Calculated properties

HSE06 with spin-orbit coupling predicts that Li₃SbSe₄ (No. 215) has a Rashba spin-orbit coupling parameter at the bottom of the conduction band in HSE06 of 0.00 eV Å, a valence-band-edge valley splitting calculated with HSE06 of 0.000 meV and an offset of the smallest direct gap above the band gap from the HSE06 hybrid functional with spin-orbit interaction of 0.02 eV. HSE06 with spin-orbit coupling predicts that CsTlSn₂Se₆ (No. 1) has a Rashba spin-orbit coupling parameter at the bottom of the conduction band in HSE06 of 0.07 eV Å, a fraction of the CBM spin texture along a single axis (HSE06) of 58 %, an overall single-axis fraction of the CBM spin texture (HSE06) of 58 %, a valence-band-edge valley splitting calculated with HSE06 of 0.000 meV and an offset of the smallest direct gap above the band gap from the HSE06 hybrid functional with spin-orbit interaction of 0.00 eV.